Within LDA, the titanium tantalum niobium germanide Ti₃Ta₂NbGe₄ (Amm2) (remark: doubtful: it includes the strain energy of another functional's geometry) is found to have a ΔE_mix vs. Amm2 Ti₃Ta₃Ge₄ and Amm2 Ti₃Nb₃Ge₄ of -7.320 meV/atom.